Simulation summary

DFT-PBEsol gives trigonal La$_{2}$Au$_{6}$Al in P-3m1 an atomic volume of 20.9 Å^3/atom.
DFT-r2SCAN gives MgZnAl4O8 in Amm2 a calculated VBM–CBM gap of 4.93 eV.
DFT (LDA) predicts that triclinic C$_{10}$H$_{10}$Cl$_{2}$CdN$_{6}$O$_{2}$ in P-1 (ε$_{biax}$ = +2.4% in the (001) plane) has a calculated VBM–CBM gap of 2.37 eV.
DFT-r2SCAN predicts that trigonal Zr$_{3}$TaSn$_{2}$ in P-3m1 has a ρ$_{calc}$ of 9.004 g/cm^3, a nearest-neighbor distance averaged over all atoms of 2.920 angstrom, a lattice constant a of 4.970 angstrom, a cell length c of 5.967 angstrom and a ⟨d⟩ from the Zr site to its 14 NNs of 3.241 angstrom.
DFT-PBEsol gives cubic PdAuAl$_{2}$ in Fm-3m a formation energy of -0.62 eV per atom.
DFT-PBEsol predicts that spinel ZnTi$_{2}$O$_{4}$ (ε$_{biax}$ = -1% in the (111) plane) has an atomic volume of 10.6 Å^3/atom.
DFT (LDA) predicts that WC-type MoC (ε$_{biax}$ = -0.75% in the (0001) plane) has a near-Fermi-level density of states (DOS, window half-width ≈ 0.2 eV) of 0.205 states/eV per atom, a mean magnitude of the group velocity on the Fermi surface of 5.812 10⁵ m/s, an E$_{strain}$ of 3.224 meV/atom and a mean biaxial stress (tension positive) of -6.560 GPa.
PET-OMAD-S (machine-learned potential) predicts that an atomically thin sheet of PbFBr has a mean 2D Young's modulus of 43.86 N/m.
SOGGA11-X predicts that cubic Ca$_{6}$HfS$_{8}$ in Fm-3m (uniaxially strained by -3% along [111]) has a calculated VBM–CBM gap of 4.94 eV.
MS-PBEl gives monoclinic BaSr$_{2}$ZnTe$_{4}$ in P2/m a formation energy of -1.27 eV per atom.
DFT-HSE06 gives tetragonal La$_{2}$Pt$_{3}$ZnSb$_{4}$ in P-4m2 (remark: doubtful: it includes the strain energy of another functional's geometry) a formation energy of -0.97 eV per atom.
optB88-vdW predicts that Zr6CrAs2 in P-62m (at 5 GPa) has a near-Fermi-level density of states (DOS, window half-width ≈ 0.2 eV) of 0.815 states/eV per atom.
WC predicts that Pt2TiTeSe5 in Cm has an atomic volume of 21.8 Å^3/atom.
MACE-MPA-0 (machine-learned potential) predicts that chalcopyrite CdSnAs$_{2}$ (uniaxially strained by +1% along [100]) has an atomic volume of 29.4 Å^3/atom.
DFT-r2SCAN gives CrMoO6 in P4/mmm (at 7.5 GPa) a relative change in volume ΔV/V$_{0}$ of -3.132 %.
rVV10 gives triclinic C$_{4}$N$_{5}$S$_{3}$ in P-1 (under uniaxial strain of +2% in the [010] direction, other dimensions fixed) a near-Fermi-level density of states (DOS, window half-width ≈ 0.4 eV) of 0.187 states/eV per atom, an E$_{strain}$ of 0.831 meV/atom and a σ (uniaxial, tension positive) of 0.932 GPa.